Calculated properties

| formula | symmetry | system | functional | length of lattice vector a [Å] | c-axis lattice parameter [Å] | mass per unit volume [g/cm^3] | mean nearest-neighbour (NN) spacing [Å] | shortest Se–neighbor distance in the first coordination shell [Å] | d_max from Se to its first coordination shell [Å] |
|---|---|---|---|---|---|---|---|---|---|
| CuAlSSe | R3m | -1.5% biaxial strain in the (11-20) plane | DFT (PBE) | 3.847 | 18.98 | 4.079 | 2.277 | 2.476 | 2.494 |